Calculated properties

(100)-oriented TiTaW4 surface [Cmmm], 4.5 Å film / PET-OMAD-S (machine-learned potential) / surface energy: 3.0 J/m²
(010)-oriented Zr2Co2Al surface [Immm], 7.8 Å film / EAM (force field) / surface energy: 1.6 J/m²
(10-10)-oriented MoNi2 surface [P6/mmm], 10.5 Å film / r²SCAN+rVV10 / surface energy: 3.3 J/m²
ZrTiSi [P4/nmm], (100) surface, 7.5 Å film / BEEF-vdW / surface energy: 2.3 J/m²
(001)-oriented InTaO4 surface [C2/m], 6.6 Å film / SevenNet-l3i5 (machine-learned potential) / surface energy: 1.0 J/m²
(111)-oriented Sc2Ir6B surface [Fm-3m], 18.4 Å film / HSE06 (remark: doubtful: it includes the strain energy of another functional's geometry) / surface energy: 2.7 J/m²
(100)-oriented RuWO5 surface [Pmma], 7.7 Å film / HSE06 (remark: doubtful: it includes the strain energy of another functional's geometry) / surface energy: 0.9 J/m²
BaSr2Cu [R-3m], (11-20) surface, 8.7 Å film / SevenNet-l3i5 (machine-learned potential) / surface energy: 0.2 J/m²
(11-20)-oriented Sn2Si7C surface [R3m], 5.8 Å film / HSE06 (remark: doubtful: it includes the strain energy of another functional's geometry) / surface energy: 1.2 J/m²
(100)-oriented Mg6AgAl surface [I4/mmm], 6.7 Å film / r²SCAN / surface energy: 0.8 J/m²
HfNiP [P63/mmc], (11-20) surface, 5.5 Å film / GGA-PBEsol / surface energy: 2.3 J/m²
Ti8Ta [I4/mmm], (100) surface, 8.7 Å film / HSE06 (remark: doubtful: it includes the strain energy of another functional's geometry) / surface energy: 2.0 J/m²
La2GaAl2Ge [P-6m2], (11-20) surface, 8.6 Å film / PET-OMAD-S (machine-learned potential) / surface energy: 1.0 J/m²
(100)-oriented FrAlGe surface [P4/nmm], 10.8 Å film / PET-MAD-S 1.6 (machine-learned potential) / surface energy: 0.3 J/m²
In2GaAsSb2 [I-4m2], (100) surface, 8.8 Å film / r²SCAN+D3(BJ) (remark: doubtful: it includes the strain energy of another functional's geometry) / surface energy: 0.6 J/m²
Ti3Ir2NiGa3 [P-62m], (10-10) surface, 12.3 Å film / HSE06 (remark: doubtful: it includes the strain energy of another functional's geometry) / surface energy: 2.6 J/m²
Cu2CdSiSSe3 [Cm], (010) surface, 8.0 Å film / r²SCAN / surface energy: 0.5 J/m²
(010)-oriented VNi2Ge surface [P2_1/m], 5.7 Å film / r²SCAN-L (remark: doubtful: it includes the strain energy of another functional's geometry) / surface energy: 1.7 J/m²
(010)-oriented Ba4SbBr5 surface [C2/m], 7.4 Å film / GGA-PBEsol / surface energy: 0.4 J/m²
(100)-oriented Ni6SbTe2 surface [I4mm], 7.5 Å film / BEEF-vdW (remark: doubtful: it includes the strain energy of another functional's geometry) / surface energy: 1.0 J/m²
(010)-oriented K2AuAgO4 surface [Amm2], 4.3 Å film / HSEsol (remark: doubtful: it includes the strain energy of another functional's geometry) / surface energy: 0.2 J/m²
CuGe2As3 [Imm2], (010) surface, 17.7 Å film / GGA-PBEsol / surface energy: 0.7 J/m²
(010)-oriented CsPbAs surface [R3m], 6.5 Å film / LDA (remark: doubtful: it includes the strain energy of another functional's geometry) / surface energy: 0.4 J/m²
Ba9Ga4 [I4/m], (001) surface, 8.4 Å film / MACE-MPA-0 (machine-learned potential) / surface energy: 0.3 J/m²